First-principles data

α-cristobalite SiO2(101) with a single-silanol surface concentration of 4.9 × 10¹⁴ cm⁻², reaction O-AlMeCl* + OH → O-AlCl(CH2)* + H2O (hydrogen abstraction by a radical; following O-H* + AlMe2Cl → O-AlMeCl* + CH4; the grafted Al is bonded to one O and one OH of the surface), computational cell spanning 1.63 nm^2 by HSE06-D3(BJ)//r2SCAN+rVV10 => calculated E_LUMO − E_HOMO of the thin slab before the step (surface states counted) 6.39 eV, vacuum-referenced highest occupied level of the unreacted slab -7.99 eV, slab LUMO energy relative to vacuum before the reaction step -1.60 eV, calculated thin-slab band gap with surface states for the product surface after any gaseous product has desorbed 3.88 eV, vacuum-referenced highest occupied level of the reacted slab once any volatile product has desorbed -6.60 eV, lowest unoccupied energy level of the product slab with respect to vacuum, without any gaseous by-product -2.72 eV